First-principles data

## Sn2ZnHgAs4 (I-4)
PET-OMAD-S (machine-learned potential) results
shear modulus (Hill average): 24.86 GPa
Young's modulus (Hill average): 64.94 GPa
elastic constant C11: 76.35 GPa
elastic constant C12: 45.76 GPa
elastic constant C13: 45.11 GPa
elastic constant C33: 77.29 GPa

## SbVO4 (I41/amd)
r²SCAN results
hole mass (harmonic mean over directions): 0.466 m_e

## CsRbNa2Cd2O4 (Cm)
MACE-MPA-0 (machine-learned potential) results
elastic Debye temperature: 191.0 K

## ZnMgSr2 (P4/mmm), +2.25% shear strain between [100] and [001]
PBEsol+SOC results
density of states within about 0.2 eV of the Fermi level: 0.751 states/eV per atom
mean Fermi velocity: 4.232 10⁵ m/s
energy relative to the unstrained cell: 1.134 meV/atom
shear stress: 0.512 GPa